Computed values

ordered Ba1.5Sr0.5C3 (Pm, No. 6), N substituting for C (NC) by derived from HSE06, and from a hydrogen-like model (on r2SCAN+rVV10's band mass), and from the study of a defect (r2SCAN+rVV10, against HSE06's band edges) → formation energy of the ionised donor at the conduction-band bottom 0.38 eV
ordered Cs0.75K0.25Au (P4/mmm, No. 123), Ca substituting for K (CaK) by derived from the study of a defect (r2SCAN+rVV10, against HSE06's band edges) → formation energy of the ionised donor at the conduction-band bottom 0.23 eV